Calculated properties

1. In₂Ga (C2/m, no. 12), (310) face: r²SCAN+rVV10 (remark: perhaps lowered by a distortion) surface energy 0.49 J/m2
2. CsNdCdTe₃ (Cmcm, no. 63): HSE (remark: 4f levels left out) computed least direct gap 2.22 eV
3. ScTi₂N₂ (Immm, no. 71): r²SCAN resistivity at 300 K of a square wire 8 nm wide in r2SCAN, with any correction for spin-orbit coupling 35.3 μΩ cm, Drude lifetime of the electrons at 300 K in r2SCAN, with any correction for spin-orbit coupling 11.6 fs, phonon-limited resistivity at 77 K by Ziman's formula in r2SCAN, with any correction for spin-orbit coupling 1.37 μΩ cm, plasma energy in r2SCAN, with any correction for spin-orbit coupling 3.98 eV, rise of the phonon-limited resistivity with temperature at 300 K in r2SCAN, with any correction for spin-orbit coupling 0.472 % per K, ratio of the highest to the lowest resistivity by direction in r2SCAN, with any correction for spin-orbit coupling 1.36
4. LuZr2N3 (P-3m1): r²SCAN density 8.93 g/cm³, energy above competing phases 3 meV/atom, cohesive energy 7.01 eV/atom, states at Fermi level 0.25 per eV per atom
5. Zn2SiSe4 (I-42m): Boltzmann equation in r²SCAN share of the lattice thermal conductivity that is tunnelling between modes at 300 K by the Boltzmann equation in r2SCAN 1.00 %, ratio of the best direction's lattice thermal conductivity to the worst's at 300 K by the Boltzmann equation in r2SCAN 1.53, lattice thermal conductivity in its worst direction at 300 K by the Boltzmann equation in r2SCAN 6.40 W/(m K), mean width of the phonons, as a share of their frequency, at 300 K by the Boltzmann equation in r2SCAN 1.04 %, mean lattice thermal conductivity in r2SCAN at 300 K 7.54 W/(m K)
6. Y₃Cu₂ (Cmmm, no. 65): r²SCAN+rVV10 density 5.48 g/cm³, energy above competing phases 37 meV/atom, cohesive energy 4.41 eV/atom, states at Fermi level 0.81 per eV per atom
7. ilmenite cadmium metastannate: TASK computed excess of the least direct gap over the band gap in TASK 0.09 eV
8. BaMg₂P₂ (P3̄m1, no. 164): r²SCAN formation energy -1.13 eV/atom
9. Ca2ScNbO6 (P21/c): r²SCAN volume 12.2 Å³/atom
10. Ca6HfO8 (Fm-3m): Boltzmann equation in r²SCAN share of the lattice thermal conductivity that is tunnelling between modes at 300 K by the Boltzmann equation in r2SCAN 4.75 %, ratio of the best direction's lattice thermal conductivity to the worst's at 300 K by the Boltzmann equation in r2SCAN 1.00, lattice thermal conductivity in its worst direction at 300 K by the Boltzmann equation in r2SCAN 7.53 W/(m K), mean width of the phonons, as a share of their frequency, at 300 K by the Boltzmann equation in r2SCAN 1.77 %, mean lattice thermal conductivity in r2SCAN at 300 K 7.5 W/(m K)
11. Nb₂NiAs (P2₁/m, no. 11), (112̄) face, non-spin-polarized: r²SCAN surface energy 1.77 J/m2
12. CuNiMnO4 (P4322), temperature: 300, grain: 20: Boltzmann equation in PET-OMat, on a structure that the potential relaxed and DFT didn't (remark: without scattering by spins) lattice thermal conductivity along b at 300 K by the Boltzmann equation in a learned potential 7.48 W/(m K), lattice thermal conductivity along c at 300 K by the Boltzmann equation in a learned potential 8.20 W/(m K), mean lattice thermal conductivity in grains of 20 nm at 300 K by the Boltzmann equation in a learned potential 3.04 W/(m K)